Calculated properties

Q: What does the study of a defect (r²SCAN, along one configuration coordinate) give for P on S's site in RbCuGaAlS4 (space group C2/c)?
A: The Huang-Rhys factor of the defect is 12.1.